Calculations on an O vacancy with added H and F near the interface of amorphous SiO2 on amorphous InGaZnO4 (a-SiO2 side of interface 1, d = 1.6 Å) with TASK (remark: one site in one model; one charge is only metastable; includes a wider rearrangement of the stack; the same calculation in HSE06 missed its lab check) yield a (+2/0) charge transition level above the VBM of amorphous InGaZnO4 of 2.57 eV.